Relaxed structures from a DFT study of interstitial Na at the C core of the Frank partial of vacancy type in SiC (P63mc)

They can include metastable forms and reference structures, such as a clean host or a free molecule. Learned potentials proposed many of the starting structures, and made any amorphous part.

The defect in the dipole's cell (C360NaSi360, charge -3), relaxed in r2SCAN:
721
Lattice="15.9459 -19.0004 0.0069 16.0182 19.0004 0.1043 0 0 12.3107" pbc="T T T"
C 15.938 -9.073 0.033
Si 14.18 -8.367 0.029
C 14.198 -6.49 0.048
C 19.479 -6.54 0.059
Si 15.982 -5.926 0.057
Si 21.235 -5.854 0.063
C 16.033 -4.058 0.079
C 21.252 -3.995 0.073
Si 17.798 -3.432 0.079
Si 12.569 -3.33 0.07
C 17.88 -1.564 0.095
C 12.795 -1.512 0.082
Si 16.143 -0.936 0.107
Si 21.353 -0.898 0.088
C 16.132 0.929 0.112
C 21.239 0.919 0.108
Si 14.408 1.549 0.128
Si 19.526 1.541 0.104
C 14.302 3.415 0.103
C 19.489 3.417 0.095
Si 10.774 3.805 0.084
Si 21.258 3.962 0.092
Si 16.041 4.056 0.098
C 10.708 5.65 0.074
C 16.016 5.933 0.087
Si 12.473 6.398 0.082
Si 17.779 6.564 0.086
C 12.474 8.272 0.075
Si 10.664 8.701 0.065
Si 15.996 9.079 0.078
Si 11.098 -0.863 0.179
C 11.163 0.944 0.17
Si 9.39 1.226 0.34
Na 8.462 -0.931 1.434
C 4.465 -0.363 1.434
C 16.785 -16.754 1.509
C 18.622 -14.197 1.537
C 13.241 -14.038 1.531
Si 15.035 -13.491 1.537
C 9.734 -11.108 1.537
C 7.945 -8.403 1.52
C 6.168 -5.678 1.504
Si 7.982 -5.218 1.497
C 8.033 -3.291 1.467
C 2.618 -2.908 1.486
Si 4.447 -2.32 1.474
Si 0.782 0.321 1.481
Si 6.262 0.32 1.459
C 6.35 2.341 1.52
Si 2.664 2.877 1.504
Si 20.408 -13.503 1.55
C 15.048 -11.571 1.554
C 20.404 -11.574 1.569
Si 18.609 -10.989 1.565
Si 13.29 -10.828 1.551
C 18.598 -9.091 1.579
C 13.272 -8.938 1.562
C 23.924 -8.73 1.596
Si 16.83 -8.452 1.577
Si 22.117 -8.291 1.59
Si 11.518 -8.163 1.551
C 16.844 -6.565 1.594
C 22.116 -6.428 1.6
C 11.524 -6.289 1.565
Si 18.609 -5.929 1.6
Si 13.337 -5.828 1.59
Si 23.864 -5.696 1.603
C 18.647 -4.061 1.615
C 13.395 -3.978 1.624
C 23.842 -3.883 1.608
Si 15.183 -3.414 1.624
Si 20.399 -3.395 1.615
Si 9.967 -3.119 1.602
Si 25.486 -2.949 1.608
C 29.108 -2.932 1.607
C 20.49 -1.543 1.627
Si 24.218 -1.065 1.607
Si 18.735 -0.933 1.635
C 30.896 -0.307 1.601
C 25.293 0.466 1.595
Si 27.187 0.526 1.606
C 18.676 0.928 1.646
C 27.377 2.521 1.618
Si 29.188 3.022 1.621
C 11.698 3.346 1.641
C 22.099 3.346 1.631
Si 8.06 3.417 1.559
C 16.894 3.439 1.64
Si 23.886 3.778 1.619
Si 13.426 4.002 1.64
Si 18.647 4.046 1.635
C 8.016 5.3 1.571
C 23.938 5.636 1.623
C 13.382 5.856 1.624
C 18.644 5.926 1.627
Si 25.757 5.99 1.632
Si 9.784 6.137 1.606
Si 15.135 6.541 1.624
Si 20.424 6.49 1.626
C 9.798 8.012 1.603
Si 7.98 8.396 1.589
C 15.127 8.428 1.617
C 20.419 8.379 1.622
Si 23.995 8.706 1.628
Si 13.335 8.955 1.614
Si 18.659 9.065 1.618
C 13.32 10.852 1.606
C 18.639 10.965 1.611
Si 11.51 11.314 1.601
Si 22.206 11.406 1.618
Si 16.857 11.629 1.61
C 11.493 13.226 1.6
C 16.835 13.551 1.604
Si 13.213 14.097 1.602
Si 18.631 14.164 1.603
Si 14.966 16.756 1.597
C 15.289 -1.554 1.654
C 10.446 -1.445 1.695
Si 13.552 -0.928 1.684
C 13.608 0.923 1.682
Si 11.895 1.522 1.707
Si 22.194 1.478 1.651
Si 16.952 1.558 1.655
Si 9.26 1.254 2.787
C 8.829 -5.972 3.047
Si 5.288 -4.979 3.041
C 5.289 -3.055 3.025
Si 7.101 -2.57 3.022
C 6.993 -0.57 2.997
C 1.696 -0.33 3.015
Si 3.53 0.301 3.01
C 3.576 2.24 3.037
C 14.046 -16.694 3.052
Si 15.872 -16.102 3.054
C 15.919 -14.174 3.072
Si 17.716 -13.555 3.08
Si 12.386 -13.303 3.072
C 17.722 -11.634 3.099
C 12.39 -11.388 3.086
Si 15.946 -10.969 3.097
Si 21.264 -10.87 3.117
Si 10.639 -10.582 3.079
C 15.938 -9.074 3.111
C 21.251 -8.985 3.125
C 10.603 -8.691 3.086
Si 14.179 -8.368 3.106
Si 19.473 -8.426 3.122
Si 24.799 -8.025 3.139
Si 8.844 -7.867 3.059
C 14.197 -6.491 3.125
C 19.48 -6.541 3.136
C 24.8 -6.159 3.142
Si 15.982 -5.926 3.136
Si 21.236 -5.854 3.14
Si 10.67 -5.622 3.123
Si 26.517 -5.247 3.145
Si 22.991 -3.301 3.147
C 26.489 -3.325 3.146
Si 28.155 -2.322 3.146
C 23.153 -1.417 3.149
C 28.078 -0.272 3.144
Si 29.956 0.351 3.144
Si 24.453 1.259 3.129
Si 5.385 2.94 3.067
C 9.024 3.042 3.096
C 5.381 4.9 3.083
C 10.707 5.657 3.15
Si 7.116 5.775 3.124
C 7.127 7.679 3.129
Si 10.663 8.698 3.146
C 10.664 10.577 3.14
C 15.973 10.979 3.149
Si 14.173 11.558 3.146
C 14.143 13.495 3.142
C 19.509 13.481 3.144
Si 15.921 14.185 3.142
C 15.894 16.112 3.136
Si 17.712 16.744 3.131
C 16.032 -4.058 3.159
C 21.253 -3.996 3.151
C 10.727 -3.795 3.19
Si 17.796 -3.432 3.157
Si 12.545 -3.324 3.177
C 17.876 -1.563 3.175
Si 16.137 -0.934 3.191
Si 21.353 -0.898 3.166
C 11.016 0.935 3.209
C 16.118 0.931 3.202
C 21.24 0.919 3.186
Si 14.387 1.547 3.222
Si 19.528 1.542 3.183
C 24.713 3.097 3.154
Si 26.544 3.314 3.159
C 14.294 3.413 3.186
C 19.491 3.418 3.174
Si 10.755 3.813 3.162
Si 21.259 3.962 3.17
Si 16.035 4.054 3.179
C 26.611 5.245 3.17
C 21.28 5.836 3.165
C 16.013 5.931 3.166
Si 23.08 6.31 3.163
Si 12.469 6.398 3.159
Si 17.777 6.563 3.165
C 23.078 8.19 3.165
C 12.474 8.272 3.152
C 17.769 8.457 3.158
Si 21.324 8.94 3.16
Si 15.995 9.076 3.156
C 21.301 10.833 3.154
Si 19.531 11.568 3.152
C 12.716 -1.499 3.27
Si 10.964 -0.867 3.269
C 8.138 0.201 3.699
C 7.974 -3.359 4.549
Si 6.235 0.275 4.462
C 16.779 -16.755 4.59
C 18.619 -14.196 4.617
C 13.241 -14.039 4.609
Si 15.035 -13.491 4.615
Si 20.406 -13.504 4.633
C 15.049 -11.572 4.632
C 9.734 -11.109 4.615
Si 18.609 -10.99 4.643
Si 13.291 -10.829 4.628
C 13.273 -8.94 4.641
C 7.943 -8.404 4.599
Si 11.519 -8.169 4.635
C 6.15 -5.702 4.582
Si 7.96 -5.255 4.573
C 2.599 -2.918 4.568
Si 4.417 -2.316 4.563
C 4.389 -0.359 4.551
Si 0.77 0.318 4.566
C 6.283 2.332 4.596
Si 2.658 2.877 4.587
Si 8.036 3.293 4.645
C 20.402 -11.575 4.65
C 18.599 -9.092 4.657
C 23.926 -8.735 4.675
Si 16.831 -8.454 4.654
Si 22.119 -8.294 4.668
C 16.846 -6.567 4.671
C 22.118 -6.431 4.678
C 11.53 -6.299 4.657
Si 18.611 -5.93 4.677
Si 13.342 -5.836 4.669
Si 23.865 -5.697 4.681
C 18.648 -4.062 4.692
C 13.405 -3.99 4.704
C 23.843 -3.884 4.685
Si 15.185 -3.415 4.704
Si 20.399 -3.396 4.692
Si 9.818 -3.065 4.691
Si 25.487 -2.95 4.685
C 29.105 -2.934 4.685
C 15.291 -1.551 4.739
C 20.49 -1.543 4.704
Si 24.22 -1.065 4.684
Si 18.736 -0.932 4.712
C 30.889 -0.309 4.682
C 25.294 0.466 4.672
Si 27.187 0.525 4.684
C 18.676 0.929 4.724
Si 22.197 1.478 4.727
Si 16.951 1.56 4.732
C 27.377 2.52 4.696
Si 29.188 3.021 4.699
C 11.665 3.329 4.716
C 22.1 3.347 4.708
C 16.894 3.44 4.718
Si 23.887 3.778 4.696
Si 13.403 3.988 4.719
Si 18.647 4.047 4.712
C 8.026 5.229 4.666
C 23.938 5.636 4.701
C 13.371 5.845 4.701
C 18.643 5.927 4.705
Si 25.758 5.989 4.71
Si 9.775 6.111 4.687
Si 15.128 6.535 4.703
Si 20.423 6.49 4.703
C 9.797 7.996 4.684
Si 7.983 8.39 4.67
C 15.124 8.424 4.696
C 20.419 8.378 4.7
Si 23.995 8.705 4.706
Si 13.332 8.95 4.693
Si 18.658 9.063 4.697
C 13.319 10.848 4.686
C 18.637 10.961 4.691
Si 11.51 11.312 4.68
Si 22.197 11.394 4.696
Si 16.855 11.626 4.689
C 11.493 13.224 4.678
C 16.829 13.546 4.683
Si 13.212 14.095 4.68
Si 18.623 14.159 4.681
Si 14.962 16.754 4.677
Si 13.562 -0.914 4.77
C 13.524 0.933 4.759
Si 11.762 1.503 4.768
C 9.929 -1.247 4.869
C 8.615 -0.269 5.062
C 7.174 -0.666 5.824
Si 7.126 -2.564 6.047
C 14.044 -16.694 6.132
Si 15.87 -16.102 6.134
Si 8.847 -7.869 6.138
C 8.831 -5.972 6.124
Si 5.291 -4.978 6.115
C 5.302 -3.055 6.097
C 1.679 -0.33 6.106
Si 3.509 0.297 6.081
C 3.564 2.238 6.126
Si 5.378 2.934 6.131
C 15.918 -14.173 6.151
Si 17.714 -13.555 6.159
Si 12.385 -13.304 6.15
C 17.721 -11.634 6.178
C 12.39 -11.388 6.164
Si 15.945 -10.97 6.174
Si 21.266 -10.876 6.196
Si 10.638 -10.584 6.158
C 15.939 -9.075 6.189
C 21.254 -8.989 6.203
C 10.601 -8.695 6.166
Si 14.181 -8.37 6.184
Si 19.475 -8.428 6.2
Si 24.799 -8.026 6.216
C 14.202 -6.494 6.204
C 19.483 -6.544 6.213
C 24.8 -6.16 6.22
Si 15.985 -5.928 6.213
Si 21.238 -5.856 6.217
Si 10.665 -5.594 6.189
Si 26.517 -5.247 6.223
C 16.036 -4.06 6.236
C 21.255 -3.997 6.227
C 10.71 -3.738 6.235
Si 17.799 -3.432 6.234
Si 12.548 -3.344 6.242
Si 22.992 -3.302 6.224
C 26.488 -3.325 6.225
Si 28.154 -2.322 6.224
C 23.155 -1.417 6.226
Si 21.357 -0.898 6.241
C 28.076 -0.272 6.223
Si 29.953 0.351 6.225
Si 24.454 1.258 6.206
C 8.969 2.848 6.209
C 24.713 3.097 6.232
Si 26.544 3.314 6.237
C 19.493 3.418 6.25
Si 10.719 3.741 6.246
Si 21.26 3.963 6.247
C 5.375 4.894 6.169
C 26.611 5.244 6.247
C 10.684 5.607 6.231
Si 7.119 5.753 6.197
C 21.281 5.836 6.243
C 16.01 5.93 6.243
Si 23.081 6.31 6.241
Si 12.456 6.377 6.237
Si 17.775 6.563 6.242
C 7.129 7.664 6.205
C 23.078 8.19 6.244
C 12.468 8.258 6.23
C 17.768 8.457 6.238
Si 10.66 8.692 6.223
Si 21.323 8.938 6.24
Si 15.993 9.074 6.234
C 10.664 10.572 6.217
C 21.3 10.829 6.236
C 15.972 10.977 6.229
Si 14.173 11.556 6.224
Si 19.532 11.568 6.23
C 14.142 13.494 6.22
C 19.509 13.483 6.221
Si 15.919 14.184 6.221
C 15.889 16.11 6.217
Si 17.705 16.744 6.211
C 17.878 -1.562 6.253
C 12.688 -1.517 6.305
Si 16.141 -0.932 6.266
C 10.986 0.903 6.348
C 16.102 0.934 6.268
C 21.244 0.919 6.262
Si 19.532 1.543 6.258
Si 14.363 1.551 6.283
C 14.288 3.414 6.259
Si 16.031 4.054 6.253
Si 10.969 -0.891 6.351
Si 9.154 0.981 6.417
Si 6.341 0.185 7.437
Si 7.969 -5.244 7.647
C 7.99 -3.344 7.605
C 2.611 -2.913 7.643
Si 4.438 -2.324 7.622
C 4.472 -0.372 7.569
Si 0.768 0.32 7.646
C 6.338 2.284 7.646
C 16.777 -16.754 7.672
C 18.617 -14.196 7.696
C 13.24 -14.039 7.687
Si 15.034 -13.491 7.693
Si 20.403 -13.505 7.711
C 15.047 -11.571 7.71
C 20.401 -11.576 7.729
C 9.733 -11.111 7.693
Si 18.608 -10.99 7.721
Si 13.289 -10.828 7.706
C 18.6 -9.092 7.734
C 13.27 -8.937 7.718
Si 16.832 -8.455 7.731
C 7.944 -8.403 7.677
Si 22.12 -8.295 7.746
Si 11.516 -8.16 7.708
C 16.849 -6.568 7.748
C 11.525 -6.281 7.725
Si 13.343 -5.837 7.743
C 6.159 -5.693 7.657
Si 2.656 2.878 7.664
Si 8.033 3.295 7.74
C 8.031 5.218 7.743
Si 7.983 8.387 7.743
C 23.927 -8.737 7.751
C 22.118 -6.431 7.756
Si 18.613 -5.931 7.753
Si 23.865 -5.697 7.758
C 18.652 -4.063 7.768
C 13.403 -3.989 7.775
C 23.842 -3.883 7.763
Si 15.187 -3.417 7.776
Si 20.402 -3.396 7.768
Si 9.816 -3.023 7.768
Si 25.486 -2.95 7.764
C 29.105 -2.933 7.764
C 15.279 -1.552 7.802
C 20.497 -1.543 7.779
Si 24.22 -1.065 7.762
Si 13.547 -0.916 7.829
Si 18.745 -0.931 7.784
C 30.887 -0.308 7.764
C 25.293 0.466 7.751
Si 27.186 0.525 7.762
C 13.543 0.929 7.831
C 18.678 0.93 7.793
Si 22.196 1.478 7.806
Si 16.954 1.563 7.797
C 27.376 2.52 7.774
Si 29.187 3.022 7.778
C 11.669 3.319 7.793
C 22.1 3.346 7.786
C 16.896 3.441 7.79
Si 23.886 3.777 7.774
Si 13.405 3.99 7.793
Si 18.649 4.047 7.787
C 23.938 5.635 7.779
C 13.369 5.844 7.779
C 18.644 5.927 7.782
Si 25.757 5.988 7.787
Si 9.777 6.102 7.764
Si 15.127 6.535 7.78
Si 20.424 6.49 7.781
C 9.798 7.989 7.76
C 15.123 8.423 7.774
C 20.419 8.378 7.779
Si 23.995 8.705 7.784
Si 13.33 8.946 7.769
Si 18.658 9.065 7.776
C 13.318 10.846 7.763
C 18.639 10.965 7.771
Si 11.51 11.312 7.756
Si 22.201 11.398 7.773
Si 16.856 11.628 7.766
C 11.493 13.224 7.756
C 16.834 13.549 7.761
Si 13.212 14.096 7.758
Si 18.629 14.163 7.758
Si 14.961 16.755 7.756
C 9.949 -1.188 7.94
Si 11.794 1.498 7.867
C 8.763 -0.08 8.187
C 7.287 -0.569 8.826
Si 7.182 -2.522 9.095
Si 3.564 0.299 9.133
C 14.045 -16.693 9.211
Si 15.87 -16.1 9.212
C 15.917 -14.172 9.23
Si 17.713 -13.555 9.236
Si 12.385 -13.303 9.228
C 12.39 -11.388 9.242
Si 10.638 -10.584 9.233
C 10.601 -8.695 9.238
Si 8.85 -7.866 9.214
C 8.837 -5.967 9.198
Si 5.311 -4.959 9.19
C 5.342 -3.014 9.167
C 1.715 -0.327 9.169
C 3.588 2.236 9.192
Si 5.408 2.911 9.196
C 5.383 4.882 9.235
C 17.72 -11.634 9.256
Si 15.945 -10.97 9.252
Si 21.264 -10.872 9.27
C 15.94 -9.075 9.266
C 21.253 -8.986 9.281
Si 14.182 -8.37 9.26
Si 19.474 -8.426 9.277
Si 24.799 -8.025 9.292
C 14.204 -6.495 9.277
C 19.482 -6.542 9.292
C 24.8 -6.159 9.297
Si 15.987 -5.929 9.287
Si 21.237 -5.855 9.295
Si 10.667 -5.58 9.26
Si 26.517 -5.246 9.301
C 16.041 -4.062 9.306
C 21.254 -3.996 9.306
C 10.713 -3.712 9.301
Si 17.803 -3.433 9.307
Si 12.556 -3.336 9.317
Si 22.992 -3.301 9.302
C 26.488 -3.324 9.303
Si 28.154 -2.321 9.303
C 17.889 -1.564 9.318
C 23.154 -1.417 9.304
Si 16.156 -0.932 9.327
Si 21.355 -0.898 9.32
C 28.077 -0.271 9.302
Si 29.954 0.352 9.304
C 16.126 0.933 9.334
C 21.241 0.919 9.339
Si 24.453 1.258 9.284
Si 19.529 1.542 9.334
Si 14.398 1.556 9.348
C 8.992 2.877 9.305
C 24.712 3.097 9.31
Si 26.543 3.314 9.316
C 14.299 3.418 9.328
C 19.491 3.418 9.327
Si 10.74 3.754 9.328
Si 21.26 3.963 9.325
Si 16.039 4.057 9.327
C 26.61 5.245 9.326
C 10.691 5.616 9.309
Si 7.116 5.765 9.266
C 21.281 5.836 9.321
C 16.014 5.933 9.319
Si 23.081 6.31 9.319
Si 12.461 6.382 9.316
Si 17.778 6.564 9.319
C 7.126 7.671 9.274
C 23.078 8.191 9.322
C 12.469 8.261 9.309
C 17.77 8.459 9.315
Si 10.661 8.694 9.298
Si 21.324 8.94 9.317
Si 15.995 9.077 9.311
C 10.664 10.574 9.293
C 21.303 10.834 9.313
C 15.973 10.98 9.305
Si 14.174 11.558 9.301
Si 19.539 11.576 9.307
C 14.144 13.496 9.297
C 19.525 13.498 9.298
Si 15.924 14.187 9.298
C 15.898 16.115 9.293
Si 17.719 16.747 9.285
C 12.699 -1.51 9.373
Si 10.984 -0.866 9.441
C 11.05 0.926 9.457
Si 9.235 1.036 9.6
Si 6.372 0.244 10.517
C 4.502 -0.357 10.642
C 16.787 -16.753 10.745
C 6.166 -5.684 10.734
Si 7.978 -5.242 10.721
C 8.007 -3.338 10.667
C 2.625 -2.905 10.718
Si 4.454 -2.309 10.694
Si 0.787 0.321 10.716
C 6.363 2.307 10.731
Si 2.668 2.876 10.736
C 18.621 -14.198 10.77
C 13.24 -14.038 10.765
Si 15.034 -13.49 10.771
Si 20.408 -13.51 10.782
C 15.048 -11.571 10.788
C 20.403 -11.578 10.803
C 9.734 -11.108 10.77
Si 18.609 -10.991 10.798
Si 13.29 -10.828 10.783
C 18.599 -9.092 10.812
C 13.273 -8.939 10.794
C 23.925 -8.731 10.827
Si 16.831 -8.453 10.809
C 7.946 -8.399 10.753
Si 22.118 -8.291 10.823
Si 11.519 -8.167 10.778
C 16.846 -6.566 10.827
C 22.117 -6.428 10.834
C 11.533 -6.296 10.784
Si 18.611 -5.929 10.832
Si 13.346 -5.837 10.815
Si 23.865 -5.696 10.836
C 18.648 -4.061 10.847
C 13.414 -3.992 10.841
C 23.842 -3.883 10.841
Si 15.196 -3.417 10.847
Si 20.4 -3.396 10.847
Si 25.486 -2.949 10.842
C 29.108 -2.932 10.841
Si 24.219 -1.065 10.841
C 30.899 -0.306 10.837
C 25.292 0.466 10.829
Si 27.186 0.526 10.84
Si 8.052 3.36 10.81
C 8.022 5.262 10.812
Si 9.781 6.122 10.839
C 9.798 8.002 10.836
Si 7.982 8.396 10.816
Si 13.333 8.952 10.845
C 13.319 10.85 10.839
C 18.641 10.969 10.847
Si 11.51 11.314 10.833
Si 16.859 11.631 10.843
C 11.494 13.226 10.833
C 16.839 13.553 10.837
Si 13.213 14.097 10.835
Si 18.637 14.169 10.835
Si 14.967 16.757 10.832
Si 9.832 -3.014 10.855
C 15.323 -1.556 10.86
C 20.492 -1.543 10.858
Si 13.608 -0.912 10.877
Si 18.737 -0.933 10.864
C 13.612 0.934 10.893
C 18.679 0.928 10.873
Si 11.889 1.528 10.935
Si 22.194 1.478 10.884
Si 16.956 1.559 10.877
C 27.376 2.521 10.852
Si 29.186 3.022 10.855
C 11.702 3.344 10.867
C 22.099 3.346 10.864
C 16.896 3.44 10.868
Si 23.886 3.777 10.852
Si 13.429 4.001 10.868
Si 18.648 4.046 10.865
C 23.938 5.636 10.857
C 13.382 5.854 10.856
C 18.645 5.927 10.859
Si 25.757 5.99 10.865
Si 15.135 6.541 10.857
Si 20.424 6.491 10.859
C 15.126 8.428 10.851
C 20.42 8.38 10.856
Si 23.996 8.708 10.861
Si 18.66 9.068 10.852
Si 22.204 11.403 10.85
C 9.974 -1.17 11.029
C 8.793 -0.049 11.351
C 7.303 -0.566 11.876
Si 7.163 -2.554 12.143
C 5.334 -3.015 12.243
C 1.722 -0.326 12.244
Si 3.569 0.302 12.212
C 14.047 -16.693 12.286
Si 15.873 -16.101 12.287
C 15.919 -14.173 12.305
Si 17.716 -13.555 12.313
Si 12.385 -13.302 12.306
C 17.721 -11.634 12.332
C 12.39 -11.387 12.319
Si 15.945 -10.969 12.33
Si 21.261 -10.865 12.346
Si 10.638 -10.581 12.311
C 10.603 -8.689 12.316
Si 8.847 -7.862 12.294
C 8.834 -5.963 12.278
Si 10.677 -5.614 12.317
Si 5.31 -4.962 12.27
C 10.744 -3.784 12.33
C 3.594 2.238 12.27
Si 5.412 2.923 12.278
C 9.035 3.003 12.34
C 5.386 4.889 12.312
Si 7.109 5.793 12.339
C 7.123 7.69 12.35
C 21.249 -8.981 12.357
Si 19.471 -8.424 12.355
Si 24.799 -8.024 12.37
C 24.799 -6.158 12.375
Si 26.517 -5.246 12.378
Si 22.991 -3.301 12.38
C 26.489 -3.324 12.38
Si 28.156 -2.321 12.379
C 23.152 -1.417 12.382
C 28.079 -0.271 12.377
Si 29.958 0.352 12.378
Si 24.452 1.259 12.362
C 24.712 3.097 12.388
Si 26.543 3.314 12.393
C 26.61 5.245 12.403
C 21.28 5.836 12.398
Si 23.08 6.31 12.396
C 23.078 8.191 12.398
C 17.77 8.459 12.391
Si 21.325 8.942 12.395
C 10.664 10.579 12.37
C 21.305 10.838 12.39
C 15.974 10.982 12.382
Si 14.175 11.56 12.378
Si 19.538 11.576 12.385
C 14.145 13.498 12.374
C 19.525 13.498 12.377
Si 15.925 14.189 12.374
C 15.901 16.116 12.369
Si 17.724 16.748 12.361
